| Crystal | Symmetry | Functional | Result |
|---|---|---|---|
| As2BFeO6 | No. 15 | HSE06 | largest absolute integrated magnetization in any Fe atomic sphere 4.00 μ_B |
| Ba6Tl5 | Immm | r²SCAN | per-atom electron population of the occupied Ba(5p) states 6.0; occupied Ba 5p band center relative to the Fermi level -14.50 eV; per-atom electron population of the occupied Tl(6s) states 1.8; occupied Tl 6s band center relative to the Fermi level -6.41 eV; per-atom electron population of the occupied Tl(6p) states 2.7; occupied Tl 6p band center relative to the Fermi level -1.12 eV |
| C16H12CuN8 | No. 15 | r²SCAN+rVV10 | average net Bader charge per Cu atom 1.23 e; average net Bader charge per C atom 0.57 e; average net Bader charge per N atom -1.41 e; average net Bader charge per H atom 0.08 e |
| CInTi2 | No. 166 | r²SCAN | nearest-neighbour Ti–C distance 2.12 Å; nearest-neighbour Ti–In distance 3.03 Å |